Calculated properties

orthorhombic AsB$_{4}$PSb$_{2}$ (Pmm2, no. 25), neutral P$_{i}$, 64-atom cell / LDA (remark: doubtful) / M$_{tot}$ per cell 0.484 Bohr magnetons / maximum local spin moment 0.108 Bohr magnetons
rhombohedral Al$_{3}$InO$_{8}$Zn$_{2}$ (R-3m, no. 166), Cd$_{In}$, 1 in 4 / AM05 / M$_{tot}$ per cell 0.998 Bohr magnetons / maximum local spin moment 0.109 Bohr magnetons
defect chalcopyrite manganese gallium selenide, Ge$_{Ga}$ (site 2 of 2), 25% Ge / LDA / M$_{tot}$ per cell 9.083 Bohr magnetons / maximum local spin moment 4.546 Bohr magnetons
rhombohedral Al$_{2}$Bi$_{2}$O$_{7}$Sr (R32, no. 155), Si$_{Bi}$, 1 in 8 / r2SCAN / M$_{tot}$ per cell 1 Bohr magnetons / maximum local spin moment 0.107 Bohr magnetons
orthorhombic O$_{4}$SbTa (Pnna, no. 52), N$_{O}$ (2-fold site), 6.25% N / LDA / M$_{tot}$ per cell 1 Bohr magnetons / maximum local spin moment 0.253 Bohr magnetons
Fr2ZnTe2 (C2/c), As substituting for Te, 1 in 12 / N12 / M$_{tot}$ per cell 1 Bohr magnetons / maximum local spin moment 0.293 Bohr magnetons
rhombohedral HfMgO$_{6}$V$_{2}$ (R3, no. 146), Zr$_{Hf}$, 1 in 4 / r2SCAN / M$_{tot}$ per cell 16 Bohr magnetons / maximum local spin moment 1.659 Bohr magnetons
cubic F$_{3}$Sn (Fm-3m, no. 225), Al$_{Sn}$ (site 2 of 2), 1 in 8 / r2SCAN (remark: doubtful) / M$_{tot}$ per cell 0.112 Bohr magnetons / maximum local spin moment 0.046 Bohr magnetons
tetragonal tungsten(VI) oxide (P4/ncc, no. 130), Zn$_{W}$, 1 in 8 / r2SCAN (remark: doubtful) / M$_{tot}$ per cell 3.998 Bohr magnetons / maximum local spin moment 1.111 Bohr magnetons
tetragonal Co$_{2}$Ti$_{3}$ (P4/mmm, no. 123), Ni$_{Co}$ (13-fold site), 1 in 16 / PBEsol (remark: doubtful) / M$_{tot}$ per cell 7.729 Bohr magnetons
M-type GdTaO4 (C2/c), Ti substituting for Ta, 1 in 4 / PBEsol / M$_{tot}$ per cell 27 Bohr magnetons / maximum local spin moment 6.851 Bohr magnetons
monoclinic Ag$_{2}$Al$_{2}$Se$_{3}$Te (C2, no. 5), Sb$_{Te}$, 1 in 4 / PBEsol / M$_{tot}$ per cell 0.999 Bohr magnetons / maximum local spin moment 0.202 Bohr magnetons
monoclinic AsGa$_{2}$In$_{5}$Sb$_{6}$ (Cm, no. 8), neutral V$_{Ga}$ (next to 1 As and 3 Sb), 42-atom cell / GAM (remark: doubtful) / M$_{tot}$ per cell 0.973 Bohr magnetons
LiNbO3-type magnesium metatitanate, Cr$_{Ti}$, 1 in 8 / PBEsol / M$_{tot}$ per cell 2 Bohr magnetons
Mg2AsN3 (Cmc21), Se substituting for N (next to 1 As), 1 in 24 / LDA / M$_{tot}$ per cell 0.976 Bohr magnetons / maximum local spin moment 0.215 Bohr magnetons
ZrTiGe2O8 (P2), Al substituting for Ge (site 1 of 2), 1 in 4 / TM / M$_{tot}$ per cell 0.998 Bohr magnetons / maximum local spin moment 0.100 Bohr magnetons
monoclinic BCuSSe (Cc, no. 9), Br$_{S}$, 1 in 10 / r2SCAN+rVV10 / M$_{tot}$ per cell 1 Bohr magnetons / maximum local spin moment 0.228 Bohr magnetons
trirutile O$_{6}$Ta$_{2}$V, Sb$_{V}$, 1 in 4 / BEEF-vdW (remark: not the ground state; doubtful: the moment doesn't fit the electron count, so bands are partly filled on this k-mesh) / M$_{tot}$ per cell 8.67 Bohr magnetons / maximum local spin moment 2.428 Bohr magnetons
MgMn2SnO6 (R3), Cl substituting for O (site 1 of 2), 1 in 24 / PBEsol+U / M$_{tot}$ per cell 33 Bohr magnetons / maximum local spin moment 4.538 Bohr magnetons
cubic MnZn$_{4}$Zr (F-43m, no. 216), neutral V$_{Mn}$, 24-atom cell / r2SCAN (remark: doubtful) / M$_{tot}$ per cell 4.541 Bohr magnetons
monoclinic BaBr$_{2}$H$_{2}$O$_{7}$ (C2/c, no. 15), neutral V$_{Br}$, 24-atom cell / r2SCAN / M$_{tot}$ per cell 1 Bohr magnetons / maximum local spin moment 0.333 Bohr magnetons
orthorhombic Br$_{3}$Cs$_{4}$H (Cmmm, no. 65), Te$_{Br}$ (site 1 of 2), 16.7% Te / LDA / M$_{tot}$ per cell 1 Bohr magnetons / maximum local spin moment 0.481 Bohr magnetons
hexagonal Bi$_{2}$O$_{9}$Si$_{3}$ (P6$_{3}$/m, no. 176), Re$_{Si}$, 1 in 6 / r2SCAN / M$_{tot}$ per cell 1 Bohr magnetons
monoclinic Cd$_{3}$Mg$_{3}$S$_{5}$Te (Cm, no. 8), As$_{S}$ (site 3 of 5), 1 in 15 / r2SCAN (remark: doubtful) / M$_{tot}$ per cell 0.000 Bohr magnetons / maximum local spin moment 0.177 Bohr magnetons
half-Heusler TiPtGe (F-43m), Cr substituting for Ti, 1 in 8 / r2SCAN / M$_{tot}$ per cell 2 Bohr magnetons / maximum local spin moment 2.968 Bohr magnetons
Rb2MnCl4 (I4/mmm), I substituting for Cl (next to 1 Mn), 1 in 16 / r2SCAN+rVV10 / M$_{tot}$ per cell 0.000 Bohr magnetons / maximum local spin moment 4.534 Bohr magnetons
cubic Ba$_{2}$InO$_{6}$Ru (Fm-3m, no. 225), Cl$_{O}$, 1 in 18 / WC (remark: not the ground state) / M$_{tot}$ per cell 8 Bohr magnetons / maximum local spin moment 1.773 Bohr magnetons
monoclinic ClI$_{2}$Y$_{2}$ (C2/m, no. 12), Hf$_{Y}$ (next to 1 Cl), 1 in 12 / r2SCAN+D3(BJ)-ATM / M$_{tot}$ per cell 1 Bohr magnetons / maximum local spin moment 0.488 Bohr magnetons
tetragonal BaHf$_{3}$O$_{9}$Sr$_{2}$ (P4/mmm, no. 123), neutral V$_{Hf}$ (site 2 of 2), 30-atom cell / PBEsol / M$_{tot}$ per cell 4 Bohr magnetons / maximum local spin moment 0.489 Bohr magnetons
2H-cuprous aluminate, Mn$_{Al}$, 1 in 8 / r2SCAN / M$_{tot}$ per cell 4 Bohr magnetons / maximum local spin moment 3.577 Bohr magnetons
rhombohedral S$_{3}$SeTaTl$_{3}$ (R3m, no. 160), Hg$_{Tl}$, 1 in 12 / r2SCAN+rVV10 / M$_{tot}$ per cell 1 Bohr magnetons / maximum local spin moment 0.303 Bohr magnetons
tetragonal Cs$_{3}$F$_{7}$Mn (P4/mbm, no. 127), K$_{Cs}$ (10-fold site), 1 in 12 / r2SCAN+rVV10 / M$_{tot}$ per cell 12 Bohr magnetons / maximum local spin moment 2.567 Bohr magnetons